DFT results

## H-transfer step from adsorbed CH3C(CH2)C(CH3)CHO to the Ru(10-15) surface, CH3C(CH2)C(CH3)CHO* → CH3C(CH)C(CH3)CHO* + H*
RPBE//rev-vdW-DF2 results
remark: not checked against measurements
reaction energy (each species adsorbed separately): 0.72 eV